DFT results

Crystal & Symmetry & System & Theory & Remark & Result \\
\hline
Nb$_2$N & #162 & Ru in solid solution, rich limits set by the pure elements or spontaneous vacancies, ignoring other compounds & PBEsol on r2SCAN geometries & the same calculation in r2SCAN missed its lab check; this route is in doubt & equilibrium activation energy of diffusion by Nb vacancies, from its most stable site (Nb-rich) 5.85 eV; equilibrium activation energy of diffusion by Nb vacancies, from its most stable site (N-rich) 4.25 eV \\
Nb$_4$N$_3$ & #139 & Co in solid solution, rich limits set by the pure elements or spontaneous vacancies, ignoring other compounds & optB86b-vdW on r2SCAN geometries & the same calculation in r2SCAN missed its lab check; this route is in doubt & equilibrium activation energy of diffusion by Nb vacancies, from its most stable site (Nb-rich) 5.30 eV; equilibrium activation energy of diffusion by Nb vacancies, from its most stable site (N-rich) 2.86 eV \\
NbN & #187 & Al in solid solution, rich limits set by the pure elements or spontaneous vacancies, ignoring other compounds & RPBE on r2SCAN geometries & the same calculation in r2SCAN missed its lab check & equilibrium activation energy of diffusion by Nb vacancies, from its most stable site (Nb-rich) 5.13 eV; equilibrium activation energy of diffusion by Nb vacancies, from its most stable site (N-rich) 3.22 eV \\
NbC & Fm-3m & dissolved Ru, rich limits set by the pure elements or spontaneous vacancies, ignoring other compounds & r2SCAN meta-GGA & this method missed its lab check; this route is in doubt & equilibrium activation energy of diffusion by Nb vacancies, from its most stable site (Nb-rich) 7.14 eV; equilibrium activation energy of diffusion by C vacancies, from its most stable site (Nb-rich) 5.36 eV; equilibrium activation energy of diffusion by Nb vacancies, from its most stable site (C-rich) 7.08 eV; equilibrium activation energy of diffusion by C vacancies, from its most stable site (C-rich) 5.54 eV \\